Simulation summary

N12 run on Al2Fe8Si (C2/m, no. 12) (remark: doubtful: it includes the strain energy of another functional's geometry) finished: formation energy = -0.32 eV per atom
HSE06 run on TiBi2SrO6 (R3, no. 146) (remark: doubtful: it includes the strain energy of another functional's geometry) finished: formation energy = -2.12 eV per atom